Calculated properties

## Au3 Cs1 P2 Rb2 (R$\bar{3}$m)
r2SCAN+rVV10 results
cell volume per atom: 28.9 Å³/atom

## Cu5 O13 Sc5 (P1)
DFT-r2SCAN results
C45: -2.6 GPa
C46: 3.2 GPa
C56: 2.2 GPa

## Cu1 Hf2 Zn16 (R3m)
DFT-r2SCAN results
mean imaginary part of the interband dielectric function from 800 to 2500 nm: 42

## Ag2 Ga1 Sn1 Sr1 (I4mm)
DFT-r2SCAN results
nearest-neighbour Ag–Ga distance: 2.64 Å
nearest-neighbour Ga–Sn distance: 2.67 Å
nearest-neighbour Sr–Ag distance: 3.51 Å

## Hf1 Pd14 Zn1 (P4/mmm)
DFT-r2SCAN results
interband part of Im ε(ω) at a photon energy of 0.5 eV: 80
interband part of Im ε(ω) at a photon energy of 0.75 eV: 59
interband part of Im ε(ω) at a photon energy of 1 eV: 53
interband part of Im ε(ω) at a photon energy of 1.25 eV: 36
interband part of Im ε(ω) at a photon energy of 1.5 eV: 28
interband part of Im ε(ω) at a photon energy of 2 eV: 20

## Ba4AsPI2 (P2/m)
r2SCAN+rVV10 results
V$_{zz}$(As): 3.08 ×10²¹ V/m²
quadrupole asymmetry parameter for arsenic: 0.13
absolute value of the nuclear quadrupole coupling constant of arsenic: 23.1 MHz
highest As NQR frequency: 11.6 MHz
V$_{zz}$(P): 1.22 ×10²¹ V/m²
quadrupole asymmetry parameter for phosphorus: 0.14

## Pt2 Rh3 W3 (Pmmm)
DFT-r2SCAN results
ΔE$_f$: -0.20 eV/atom

## Ni1 O9 P2 V1 (Pnma)
r2SCAN+U results
nearest-neighbour P–O distance: 1.51 Å
nearest-neighbour V–O distance: 1.64 Å
nearest-neighbour Ni–O distance: 1.98 Å